Computed values

Compound & Space group & Functional & Volume [Å³ per atom] \\
\hline
Li2Ge & Cmcm & HSE06 & 15.4 \\